rev-vdW-DF2 run on the reaction SiHBr2* → SiHBr* + Br* on Si/Ti-terminated C54-TiSi2(131) (axes a < b < c) finished: breaking Si-Br bond distance at the TS = 2.96 Å, magnitude of the imaginary frequency at the transition state in the rigid-slab approximation = 76 cm-1, transition-state net Bader charge of the adsorbate = -0.89 e, ZPVE correction to the forward barrier height = -0.02 eV
rev-vdW-DF2 run on cleavage of bromine from surface-bound SiBrN(CH3)2, with SiN(CH3)2 and Br both staying adsorbed, on tetragonal MoSi2(112) terminated by silicon finished: breaking Si-Br bond distance at the TS = 2.50 Å, magnitude of the imaginary frequency at the transition state in the rigid-slab approximation = 50 cm-1, transition-state net Bader charge of the adsorbate = -0.57 e, ZPVE correction to the forward barrier height = -0.02 eV
rev-vdW-DF2 run on cleavage of bromine from surface-bound SiBr2Cl2, with SiBrCl2 and Br both staying adsorbed, on NbSi2(10-12) terminated by silicon finished: breaking Si-Br bond distance at the TS = 2.36 Å, magnitude of the imaginary frequency at the transition state in the rigid-slab approximation = 80 cm-1, transition-state net Bader charge of the adsorbate = -0.23 e, ZPVE correction to the forward barrier height = -0.02 eV
rev-vdW-DF2 run on cleavage of bromine from surface-bound SiH2Br, with SiH2 and Br both staying adsorbed, on TaSi2(10-12) terminated by silicon finished: breaking Si-Br bond distance at the TS = 2.64 Å, magnitude of the imaginary frequency at the transition state in the rigid-slab approximation = 15 cm-1, transition-state net Bader charge of the adsorbate = -0.61 e, ZPVE correction to the forward barrier height = 0.02 eV
rev-vdW-DF2 run on cleavage of bromine from surface-bound SiBr3, with SiBr2 and Br both staying adsorbed, on Mo3Si(110) terminated by silicon finished: breaking Si-Br bond distance at the TS = 3.12 Å, magnitude of the imaginary frequency at the transition state in the rigid-slab approximation = 74 cm-1, transition-state net Bader charge of the adsorbate = -0.58 e, ZPVE correction to the forward barrier height = -0.01 eV
rev-vdW-DF2 run on the reaction SiBr2Cl* → SiBrCl* + Br* on Si-terminated TiSi(210) (axes b < c < a) finished: breaking Si-Br bond distance at the TS = 3.03 Å, magnitude of the imaginary frequency at the transition state in the rigid-slab approximation = 74 cm-1, transition-state net Bader charge of the adsorbate = -0.84 e, ZPVE correction to the forward barrier height = -0.01 eV
rev-vdW-DF2 run on elementary step SiHBr* + * → SiH* + Br* on W(110) finished: breaking Si-Br bond distance at the TS = 2.70 Å, magnitude of the imaginary frequency at the transition state in the rigid-slab approximation = 70 cm-1, transition-state net Bader charge of the adsorbate = -0.61 e, ZPVE correction to the forward barrier height = -0.02 eV
rev-vdW-DF2 run on elementary step SiBr3CH3* + * → SiBr2CH3* + Br* on Mo(110) (remark: further bonds break past the saddle) finished: breaking Si-Br bond distance at the TS = 2.39 Å, magnitude of the imaginary frequency at the transition state in the rigid-slab approximation = 57 cm-1, transition-state net Bader charge of the adsorbate = -0.32 e, ZPVE correction to the forward barrier height = -0.02 eV
rev-vdW-DF2 run on SiBrCl* dissociation to SiCl* + Br* over Si-terminated HfSi(210) (lattice constants b < c < a) finished: breaking Si-Br bond distance at the TS = 3.17 Å, magnitude of the imaginary frequency at the transition state in the rigid-slab approximation = 74 cm-1, transition-state net Bader charge of the adsorbate = -0.90 e, ZPVE correction to the forward barrier height = -0.01 eV
rev-vdW-DF2 run on cleavage of bromine from surface-bound SiBr2N(CH3)2, with SiBrN(CH3)2 and Br both staying adsorbed, on tetragonal WSi2(112) terminated by silicon finished: breaking Si-Br bond distance at the TS = 2.53 Å, magnitude of the imaginary frequency at the transition state in the rigid-slab approximation = 18 cm-1, transition-state net Bader charge of the adsorbate = -0.52 e, ZPVE correction to the forward barrier height = -0.02 eV